DFT results

| crystal | space group | method | magnetic moment [Bohr magnetons per atom] |
|---|---|---|---|
| Ga₃MgNi₄ | R3̄m, #166 | GGA-PBEsol | 0.00 |
| half-Heusler ScNiSb | F-43m | r²SCAN | 0.00 |